Formula	Space group	Case	Method	Calculated minimum direct energy gap [eV]
Bi4Ta2O11 (bismuth tantalum oxide)	P-1, #2	-	r2SCAN	3.231
C6H14Se5	C2, #5	under an applied pressure of 3 GPa	HSE12s	4.093